* argutite (GeO₂), V_Ge–F_O: PBE0 (remark: F_O–v_Ge(+1) can rearrange into a lower defect; the host may rearrange around F_O–v_Ge(+1); F_O–v_Ge can rearrange into a lower defect; v_Ge(0) can rearrange into a lower defect; the host may rearrange around v_Ge(0); v_Ge can rearrange into a lower defect) binding energy of the complex (F_O• + V_Ge× → (F_O-V_Ge)•, positive means attraction) 1.33 eV
* GaN, V_N–Zn_Ga: DFT-r2SCAN E(2+/0) - E_VBM 0.33 eV
* ordered MgGeAs₁.₅P₀.₅(100) surface in C2, terminated by half a layer of As over MgGe: DFT-r2SCAN outward relaxation of surface As atoms relative to the slab center 0.12 Å
* ordered Cd₀.₅Zn₀.₅Se in I4̄2d, Zn_Cd defect, in the growth that favours it most: r2SCAN+rVV10 with HSE06 band edges formation energy E_f of the defect with charge 0 for a Fermi level at the top of the valence band 0.07 eV
* ZrSbS₄ in C2/m: r2SCAN+rVV10 layer exfoliation energy 16.6 meV/Å^2, layer exfoliation energy (ΔE_exf) 66 meV/atom, single-layer electronic density of states at the Fermi energy 0.32 per eV per atom, work function W of the 2D sheet 5.99 eV, layer thickness d (between outermost atomic centres) 2.93 Å
* SiC in P3m1, Cᵢ defect, in the growth that favours it most: r2SCAN with HSE06 band edges ΔH_f (E_F = E_VBM + E_g/2) 6.15 eV
* AgZnPO4 in P21/c, interstitial O, in the growth that favours it most: r2SCAN with HSE06 band edges ΔH_f (E_F = E_VBM + E_g/2) 2.79 eV
* BiI₃ in P3̄1m, Cuᵢ defect, in the growth that favours it most: r2SCAN+rVV10 with HSE06 band edges formation energy E_f of the defect with charge +3 for a Fermi level at the top of the valence band -1.17 eV, formation energy E_f of the defect with charge +2 for a Fermi level at the top of the valence band -1.24 eV, formation energy E_f of the defect with charge +1 for a Fermi level at the top of the valence band -0.67 eV, formation energy E_f of the defect with charge 0 for a Fermi level at the top of the valence band 1.65 eV, formation energy E_f of the defect with charge -1 for a Fermi level at the top of the valence band 4.21 eV